First-principles data

MACE-MPA-0 (machine-learned potential) run on Cu2GaBSe4 [No. 82] finished: compression modulus = 69 GPa
PET-MAD-S 1.6 (machine-learned potential) run on Be4Zn6SeS3Te6 [Pm] finished: compression modulus = 57 GPa
MACE-MPA-0 (machine-learned potential) run on Na4TiSnO6 [No. 5] finished: compression modulus = 83 GPa
SevenNet-0 (machine-learned potential) run on Cs4Ga3BSe12 [No. 1] finished: compression modulus = 10 GPa
PET-OMat-S (machine-learned potential) run on Mg6Te5Se [No. 157] finished: compression modulus = 37 GPa
SevenNet-0+D3(BJ) (machine-learned potential) run on W2MoS3Se3 [No. 8] finished: compression modulus = 59 GPa
PBE+D3(BJ) run on AsP [R3m] finished: compression modulus = 61 GPa
PET-OMAD-S (machine-learned potential) run on CaCuPt4 [Cmmm] finished: compression modulus = 162 GPa
DFT (LDA) run on Sn3SiC4 [P-43m] finished: compression modulus = 162 GPa
MACE-MPA-0 (machine-learned potential) run on Zr4GaAl3 [Pmmm] finished: compression modulus = 108 GPa
MACE-MPA-0 (machine-learned potential) run on ScInGaAlS6 [No. 146] finished: compression modulus = 84 GPa
DFT-PBEsol run on TiSnS4 [No. 74] finished: compression modulus = 42 GPa
DFT-PBEsol run on TaNbCS [Imm2] finished: compression modulus = 251 GPa
PET-OMat-S (machine-learned potential) run on Cu2InAl3 [No. 42] finished: compression modulus = 83 GPa
MACE-MPA-0 (machine-learned potential) run on zirconium carbide [No. 194] finished: compression modulus = 229 GPa; vs experiment: ZrC (Fm-3m): bulk modulus = 209 GPa (ultrasonic)
PET-OMat-S (machine-learned potential) run on CdMnTe2 [No. 164] finished: compression modulus = 47 GPa; vs experiment: Cd0.5Mn0.5Te (alloy, zincblende, F-43m): bulk modulus = 40 GPa (ultrasonic)
MACE-MPA-0 (machine-learned potential) run on IrCo5 [No. 65] finished: compression modulus = 212 GPa
MACE-MPA-0 (machine-learned potential) run on GaAlNP [No. 160] finished: compression modulus = 88 GPa
SevenNet-0 (machine-learned potential) run on CsRbSb2O6 [No. 225] finished: compression modulus = 116 GPa
DFT (r2SCAN) run on rock-salt hafnium nitride [No. 225] finished: compression modulus = 284 GPa; vs experiment: bulk modulus = 306 GPa (rock salt)
DFT-PBEsol run on FeCoTi2 [No. 225] finished: compression modulus = 194 GPa
PET-MAD-S 1.6 (machine-learned potential) run on SnSi5Ge5C [No. 6] finished: compression modulus = 82 GPa
DFT-PBEsol run on β-Sn3N4 [P63/m] finished: compression modulus = 115 GPa; vs experiment: Sn3N4 (γ, spinel, Fd-3m): bulk modulus = 149 GPa (equation of state)
SevenNet-0 (machine-learned potential) run on HfZr3N4 [Pm-3m] finished: compression modulus = 267 GPa
PET-MAD-S 1.6 (machine-learned potential) run on Zn4Sn2SiGeN8 [No. 1] finished: compression modulus = 166 GPa
PET-OMat-S (machine-learned potential) run on Cd2Hg2ZnS5 [No. 44] finished: compression modulus = 54 GPa
PET-OMat-S+D3(BJ) (machine-learned potential) run on InAlSe3 [R3c] finished: compression modulus = 69 GPa
DFT-PBEsol run on CsTlTiF6 [No. 156] finished: compression modulus = 11 GPa
PET-OMat-S (machine-learned potential) run on InAl4Sb5 [No. 44] finished: compression modulus = 45 GPa
PET-OMat-S (machine-learned potential) run on Pt4Bi5P3 [No. 146] finished: compression modulus = 103 GPa
PET-OMat-S+D3(BJ) (machine-learned potential) run on InGaAlSbAs2 [No. 6] finished: compression modulus = 57 GPa
DFT-PBEsol run on Tl3AsSeS2 [No. 8] finished: compression modulus = 25 GPa